formula & system & method & remark & result \\
\hline
clean (0001) facet of Ru & reaction HfCp(NMe2)3 → Hf(C5H5)(NMe2)2* + NMe2* (HfCp(NMe2)3 = (cyclopentadienyl)tris(dimethylamido)hafnium) at a full inhibitor layer of HCOOH (bound by HCOOH → CHO2* + ½ H2; 7.6 per nm²), 1.57 nm² cell & r2SCAN+rVV10 & not checked against measurements; a structure isn't fully relaxed; from a constrained structure, not a true saddle; the inhibitors move aside, over an unknown barrier & ΔE$_{TS}$ (vs. separated reactants) 4.09 eV; activation energy from the adsorbed state 5.21 eV; TS energy on the inhibited surface relative to that on the uninhibited surface, each at its best site 6.58 eV \\
amorphous SiO$_{2}$ surface with an OH density of 4.1 nm⁻² & reaction [C2H3O2]* + AlMe2(OiPr) → Me* + [C2H3O2]AlMe(OiPr) (AlMe2(OiPr) = isopropoxodimethylaluminium) at a full inhibitor layer of acetic acid (bound by AcOH + OH* → C2H3O2* + H2O; 3.4 per nm²), less one molecule per cell,, 1.45 nm² cell & HSE06-D3(BJ)//r2SCAN+rVV10 & not checked against measurements; a higher saddle may lie on the way; an unconfirmed saddle; one patch of a glass that a learned potential made; the slab has a lower form & ΔE$_{TS}$ (vs. separated reactants) 0.23 eV; activation energy from the adsorbed state 1.61 eV \\
amorphous HfO$_{2}$ surface with an OH density of 6.7 nm⁻² & reaction [C6H6N]* + HfCl4 → Cl* + [C6H6N]HfCl3 at a full inhibitor layer of aniline (bound by aniline + OH* → C6H6N* + H2O; 4.2 per nm²), 1.19 nm² cell & ωB97M-V//r2SCAN+rVV10 & not checked against measurements; from a constrained structure, not a true saddle; one patch of a glass that a learned potential made & ΔE$_{TS}$ (vs. separated reactants) 0.38 eV; activation energy from the adsorbed state 1.07 eV \\
amorphous Si$_{3}$N$_{4}$ with 4.3×10¹⁴ cm⁻² NH$_{2}$ and 4.3×10¹⁴ cm⁻² NH & reaction N-H* + HfCp2Cl2 → N-Hf(C5H5)2Cl* + HCl (HfCp2Cl2 = dichlorobis(cyclopentadienyl)hafnium) at a full inhibitor layer of acetic acid (bound by AcOH + NH2* → C2H3O2* + NH3; 4.3 per nm²), less one molecule per cell,, 1.16 nm² cell & r2SCAN+rVV10 & not checked against measurements; its edge-sharing tetrahedra may be unusually reactive; one patch of a glass that a learned potential made; the slab has a lower form & ΔE$_{TS}$ (vs. separated reactants) 2.00 eV; activation energy from the adsorbed state 3.05 eV; TS energy on the inhibited surface relative to that on the uninhibited surface, each at its best site 2.01 eV; overall reaction energy, separated reactants to separated products 0.94 eV \\